According to DFT-r2SCAN, BaMgAlSn<sub>2</sub> (space group I-4m2, no. 119) has a bulk modulus of 42 GPa.